Calculations on As5BGa4 (I-4m2, No. 119) (+2% uniaxial strain along [100], other dimensions held) with GFN1-xTB (tight binding) yield a lowest optical phonon at the zone centre (negative if imaginary) of 45.18 cm⁻¹.